| compound | space group | case | functional | result |
|---|---|---|---|---|
| MgCd2ZnSe4 | #156 | (11-20) facet, film 6.3 angstroms in thickness | HSE06 | surface energy 0.33 J/m² |
| TiTaAl | - | (10-10) film, about 8 Å thick, with In for the outermost Al | WC | density of states within about 0.2 eV of the Fermi level 0.894 states/eV per atom |